1. monoclinic ZrO2(001) hydroxylated to 7.5 bridging OH/nm², reaction O-Ti(NMe2)3* + H2O → O-Ti(NMe2)2(OH)* + HNMe2 (co-reactant's ligand exchange; following O-H* + Ti(NMe2)4 → O-Ti(NMe2)3* + HNMe2; the grafted Ti is bonded to two O and one OH of the surface), lateral cell size 1.07 nm²: r2SCAN+rVV10 (remark: this method missed its lab check on barriers; a higher saddle may lie on the way; a lower path may exist; the barrier may be largely the molecule's release from another site) forward barrier from the adsorbed state 1.74 eV, ΔE‡ relative to separated reactants 0.83 eV, reverse activation energy relative to the adsorbed products 2.45 eV
2. (111) surface of silicon with every outermost atom terminated by a single hydrogen atom, etch step H2O2(g) → H2O (near the surface, with no covalent bond to it) + O (on a further Si), with the surface's Si-Si parted, and Si-H formed (the first reaction of H2O2 near the Si-Si back bond of (*Si)3Si(OH)), 1.15 nm² slab model: r2SCAN+rVV10 (remark: this method missed its lab check on barriers; another bond may react more easily) forward barrier from the adsorbed state 0.79 eV, E(TS) − E(separated reactants) 0.33 eV, reverse barrier 3.62 eV
3. H-terminated Ge(100)-(2×1) (one H per dimer atom), etch step (*Ge)2(*GeH)GeCl + HCl(g) → (*Ge)(*GeH)GeCl2 + *GeH (HCl breaking the Ge-Ge back bond), 1.28 nm² slab model: RPBE//r2SCAN+rVV10 (remark: r2SCAN+rVV10 missed its lab check on barriers) forward barrier from the adsorbed state 1.72 eV, E(TS) − E(separated reactants) 1.84 eV, reverse barrier 1.23 eV, overall Ea (max. rise from any state to a later state) 1.84 eV
4. β-Si3N4(0001) with 6.0 Si-H and 6.0 NH per nm², etch step (*N)2(*NH)SiH + HF(g) + HF(g) → (*N)(*NH)SiHF + *NH + HF(g) (HF breaking the Si-N back bond (to *N), with a second HF as the proton's relay), 1.50 nm² slab model: HSE06-D3(BJ)//r2SCAN+rVV10 (remark: r2SCAN+rVV10 missed its lab check on barriers) forward barrier from the adsorbed state 0.90 eV, E(TS) − E(separated reactants) -0.04 eV, reverse activation energy relative to the adsorbed products 0.26 eV
5. bare TiN(100) facet, reaction ZnEt* → Zn* + Et* (further dissociation; following ZnEt2 → ZnEt* + Et*; the grafted Zn is bonded to one N of the surface), lateral cell area of 1.16 nm²: r2SCAN+rVV10 (remark: not checked against measurements) Ea (relative to the path's starting point) 0.09 eV, reverse barrier 0.06 eV
6. α-cristobalite SiO2(101) slab with 4.9 single Si–OH groups per square nanometer of surface, reaction O-SiH2Me* + H2O → O-SiHMe(OH)* + H2 (co-reactant's ligand exchange; following O-H* + SiH3Me → O-SiH2Me* + H2; the grafted Si is bonded to one O of the surface), lateral cell size 1.63 nm²: rev-vdW-DF2//r2SCAN+rVV10 (remark: r2SCAN+rVV10 missed its lab check on barriers) forward barrier from the adsorbed state 1.27 eV, ΔE‡ relative to separated reactants 0.62 eV, reverse activation energy relative to the adsorbed products 2.04 eV
7. hydroxylated α-Al2O3(0001), with 15.3 bridging OH per nm², reaction O-H* + P(NMe2)3 → O-P(NMe2)2* + HNMe2 (first ligand exchange), lateral cell size 1.37 nm²: r2SCAN+rVV10 (remark: this method missed its lab check on barriers; a lower path may exist) forward barrier from the adsorbed state 2.23 eV, ΔE‡ relative to separated reactants 1.39 eV, reverse activation energy relative to the adsorbed products 2.40 eV, overall barrier height including desorption, max(Ej − Ei) over all states i and later states j 2.23 eV
8. ZrF4(-111) in the β phase, ligand transfer F* + TiCl4 → Cl* + TiFCl3, which hands Cl to a top Zr atom (originally bonded to 6 F), A = 1.80 nm² per surface cell: rev-vdW-DF2//r2SCAN+rVV10 (remark: r2SCAN+rVV10 missed its lab check on barriers; a higher saddle may lie on the way) activation energy Ea, referenced to the adsorbed state 0.27 eV, energy of the transition state relative to the isolated reactants -0.06 eV, reverse activation energy from the adsorbed products 0.23 eV, highest overall barrier between any state and a later state, with the desorption step counted 0.42 eV
9. amorphous Si2N2O with 1.7 NH2, 3.4 OH and 3.4 NH per nm², etch step (*NH)(*O)Si(OH)2 + H2O(g) + H2O(g) → (*O)Si(OH)3 + *NH2 + H2O(g) (H2O breaking the Si-N back bond, with a second H2O as the proton's relay; once the site has reacted with 1 H2O), at the Si that starts bonded to O at 1.62, O at 1.63, O at 1.66 and N at 1.71 Å, whose 1.71 Å bond breaks, 1.18 nm² cell: r2SCAN+rVV10 (remark: this method missed its lab check on barriers; a higher saddle may lie on the way; its edge-sharing tetrahedra may be unusually reactive; one patch of a glass that a learned potential made; one site of one small amorphous model; the surface is metastable, as it has a lower form) forward barrier from the adsorbed state 2.11 eV, E(TS) − E(separated reactants) 0.52 eV, reverse activation energy relative to the adsorbed products 0.47 eV, maximum energy increase from any state to any later state along the reaction path, counting desorption 2.27 eV
10. FSG (SiOF) with 7 at.% F (modeled as Si36F8O68), reaction Si-O + H2S → Si-SH + H-O of one molecule with one Si-O bond, via the lowest-energy TS located among the bonds studied: r2SCAN+rVV10 (remark: barely checked against measurements; the glass is a bond-switching model; probably about 0.2 eV too low, to judge by coupled cluster on molecules) barrier height from the molecule's lowest-energy configuration adjacent to the bond 1.74 eV
11. unmodified anatase TiO2(101), etch step NF3(g) → F (on 1 Ti) + F (on 2 Ti) + NF (on 1 O), which frees NOF, with the surface's Ti-O and Ti-O parted (NF3 breaking its N-F bond), A = 1.16 nm² per surface cell: RPBE//r2SCAN+rVV10 (remark: not checked against measurements) activation energy Ea, referenced to the adsorbed state 0.74 eV, energy of the transition state relative to the isolated reactants 0.94 eV, reverse barrier 4.24 eV, effective barrier, defined as the largest rise from any state to a later state 0.94 eV
12. bare RuO2(110) facet, reaction MeOH → OMe* + H* (dissociative adsorption), lateral cell area of 1.18 nm²: RPBE//r2SCAN+rVV10 (remark: r2SCAN+rVV10 missed its lab check on barriers; its electronic state is in doubt; r2SCAN+rVV10's magnetism here may be an artefact) Ea (relative to the adsorbed state) 0.14 eV, apparent activation energy (TS relative to the separated reactants) -0.54 eV, reverse barrier 0.22 eV
13. 2×1-reconstructed Si0.5Ge0.5(100) surface, one Cl per dimer atom, etch step (*Ge)(*Si)GeCl2 + Cl(g) → (*Si)GeCl3 + *Ge• (Cl• breaking the Ge-Ge back bond; once the site has reacted with 1 Cl2), at a site where one Ge atom starts bonded to Cl at 2.18, Cl at 2.27, Si at 2.44, Ge at 2.53 Å, 1.22 nm² cell: RPBE//r2SCAN+rVV10 (remark: r2SCAN+rVV10 missed its lab check on barriers; includes the strain of a crowded layer; one random arrangement of the alloy; semilocal DFT tends to lower or remove radicals' barriers; the saddle may be that of another motion) activation energy Ea, referenced to the adsorbed state 0.32 eV, reverse barrier 1.45 eV
14. AlN(0001) with H background coverage around the reaction site, reaction In(CH3)3(g) + NH2* → NH(In(CH3)2)* + CH4(g) (exchange with a surface group; the two bonds swap partners) at a surface Al atom, three-quarters of the surface atoms H-terminated, an adjacent Al among them, A = 1.00 nm² per cell: HSE06-D3(BJ)//r2SCAN+rVV10 (remark: not checked against measurements; a lower path may exist; other bonds change too; the surface rearranged as it relaxed) Ea (relative to the path's starting point) 2.25 eV, apparent activation energy (TS relative to the separated reactants) 0.10 eV, reverse activation energy from the adsorbed products 2.62 eV
15. fluorinated bixbyite In2O3(111), with 10.1 F per nm², etch step *InF3 + HF(g) → *InF3-F + H (on 1 O) (HF splitting its H-F bond), at a site with one In that starts bonded to O at 2.09, O at 2.17, O at 2.29, F at 2.11, F at 2.16 and F at 2.24 Å, 1.78 nm² cell: r2SCAN+rVV10 (remark: not checked against measurements; a barrierless path may exist; a higher saddle may lie on the way; a lower path may exist; a surface atom is also pulled from its site; the surface has many forms, and lower ones may exist) forward barrier from the adsorbed state 1.30 eV, E(TS) − E(separated reactants) 0.31 eV, reverse barrier 0.63 eV
16. hydroxylated m-HfO2(-111) (2.3 terminal OH nm⁻², 2.3 bridging OH nm⁻²), reaction O-H* + O-SiCl3* → (O)2SiCl2* + HCl (later ligand exchange; following O-H* + SiCl4 → O-SiCl3* + HCl; the grafted Si is bonded to two O of the surface), lateral cell size 1.31 nm²: RPBE//r2SCAN+rVV10 (remark: r2SCAN+rVV10 missed its lab check on barriers; other bonds change too; the forward barrier counts from a state in which a bond has already changed; the saddle may be that of another motion) E_act, referenced to an intermediate 0.86 eV, reverse barrier from an intermediate 0.42 eV
17. clean Ge(001)-2×1, reaction S (adatom) + Ge (top layer) → S (top layer) + Ge (adatom) (an adatom's exchange into the top layer), 2.56 nm² cell: rev-vdW-DF2//r2SCAN+rVV10 (remark: not checked against measurements) activation energy 0.93 eV, reverse barrier from an intermediate 0.70 eV
18. otherwise clean GaN(10-10), reaction GeH4(g) + NH2* → NH(GeH3)* + H2(g) (exchange with a surface group; the two bonds swap partners) at a surface Ga atom, a neighbouring N bears H, 1.32 nm² cell: ωB97M-V//r2SCAN+rVV10 (remark: not checked against measurements) barrier height with respect to an intermediate 1.17 eV, apparent activation energy (TS relative to the separated reactants) 0.09 eV, reverse barrier from an intermediate 1.01 eV
19. ScF3(100) at its fivefold site, ligand transfer F* + SiBr4 → Br* + SiFBr3, which hands Br to a top Sc atom (originally bonded to 5 F), 1.62 nm² cell: rev-vdW-DF2//r2SCAN+rVV10 (remark: r2SCAN+rVV10 missed its lab check on barriers) activation energy Ea, referenced to the adsorbed state 0.26 eV, energy of the transition state relative to the isolated reactants -0.29 eV, reverse activation energy from the adsorbed products 0.36 eV
20. bare wurtzite ZnO(10-10), reaction MeOH → OMe* + H* (dissociative adsorption), 1.34 nm² cell: rev-vdW-DF2//r2SCAN+rVV10 (remark: r2SCAN+rVV10 missed its lab check on barriers) Ea (relative to the adsorbed state) 0.63 eV, apparent activation energy (TS relative to the separated reactants) -0.65 eV, reverse barrier 0.19 eV
21. LiF(100), ligand transfer F* + Si(CH3)3(OCH3) → OCH3* + SiF(CH3)3, which hands OCH3 to a top Li atom (originally bonded to 5 F), 1.18 nm² cell: ωB97M-V//r2SCAN+rVV10 (remark: r2SCAN+rVV10 missed its lab check on barriers; a lower path may exist; a surface atom is also pulled from its site) activation energy Ea, referenced to the adsorbed state 2.26 eV, energy of the transition state relative to the isolated reactants 1.70 eV, reverse activation energy from the adsorbed products 0.16 eV
22. clean GaAs(110), reaction Ga(CH3)3(g) → Ga(CH3)2* + CH3* (dissociative adsorption; Ga(CH3)2 goes to the As atom and CH3 to the Al atom) at two bonded surface atoms (bare Al and bare As), 1.35 nm² cell: r2SCAN+rVV10 (remark: this method missed its lab check on barriers; no saddle was found) Ea (relative to the path's starting point) 0.00 eV
23. bare InP (110) surface, reaction In(CH3)3(g) → In(CH3)2* + CH3* (dissociative adsorption; In(CH3)2 goes to the P atom and CH3 to the In atom) at two bonded surface atoms (bare In and bare P), lateral cell size 1.47 nm²: rev-vdW-DF2//r2SCAN+rVV10 (remark: r2SCAN+rVV10 missed its lab check on barriers; a barrierless path may exist; a lower path may exist; other bonds change too) forward activation energy Ea (from the initial state) 0.55 eV, ΔE‡ relative to separated reactants -0.69 eV, reverse barrier 0.62 eV
24. MgO (100) surface, no adsorbates, ligand transfer O* + TaF5 → O-TaF4* + F*, which hands F to a top Mg atom (originally bonded to 5 O), A = 1.41 nm² per surface cell: HSE06-D3(BJ)//r2SCAN+rVV10 (remark: not checked against measurements; a higher saddle may lie on the way; a lower path may exist; the saddle may be that of another motion) activation energy Ea, referenced to the adsorbed state 2.74 eV, energy of the transition state relative to the isolated reactants -0.72 eV, reverse barrier 0.10 eV
25. (0001)-oriented LaF3 surface, ligand transfer F* + Zn(C2H5)2 → C2H5* + ZnF(C2H5), which hands C2H5 to a top La atom (originally bonded to 9 F), A = 1.33 nm² per surface cell: r2SCAN+rVV10 (remark: this method missed its lab check on barriers; a lower path may exist; the barrier may be largely the molecule's release from another site) activation energy Ea, referenced to the adsorbed state 1.76 eV, energy of the transition state relative to the isolated reactants 0.94 eV, reverse activation energy from the adsorbed products 0.22 eV, highest overall barrier between any state and a later state, with the desorption step counted 2.59 eV
26. F-covered Ti(0001) (3.4 F atoms per nm² on the terrace), etch step *TiF + *F → TiF2(g) (the Ti is an adatom, and takes F from the terrace), A = 1.19 nm² per surface cell: RPBE//r2SCAN+rVV10 (remark: not checked against measurements; its electronic state is in doubt; r2SCAN+rVV10's magnetism here may be an artefact) activation energy 0.53 eV, reverse activation energy from the adsorbed products 0.33 eV
27. adsorbate-free Pt(111), reaction Ta(NMe2)5 → Ta(NMe2)4* + NMe2* (dissociative adsorption), lateral cell area of 1.07 nm²: r2SCAN+rVV10 (remark: this method missed its lab check on barriers; a higher saddle may lie on the way; crowded by its periodic images; its electronic state is in doubt; the saddle covers only a later part of the step; the saddle may be that of another motion) barrier height with respect to an intermediate 0.06 eV, apparent activation energy (TS relative to the separated reactants) -2.21 eV, energetic span of the reaction path (largest rise from any state to a later one) 0.06 eV
28. clean GaAs(111)A-(2×2) surface, reaction AsH3(g) → AsH2* + H* (dissociative adsorption; AsH2 goes to the Ga atom and H to the As atom) at two bonded surface atoms (bare Ga and bare As), lateral cell area of 1.66 nm²: rev-vdW-DF2//r2SCAN+rVV10 (remark: r2SCAN+rVV10 missed its lab check on barriers) Ea (relative to the adsorbed state) 1.05 eV, apparent activation energy (TS relative to the separated reactants) 0.74 eV, reverse barrier 1.03 eV, energetic span of the reaction path (largest rise from any state to a later one) 1.05 eV